Compound, Space group, Case, Functional, Remark, Result
MoTe₂, -, "V_Te[0] defect in a sheet, 36-atom cell", r²SCAN, doubtful, VBM depth below vacuum 5.03 eV
tetragonal BaCa₃F₄Cl₄, I4mm, -, r²SCAN, -, bulk modulus B 49 GPa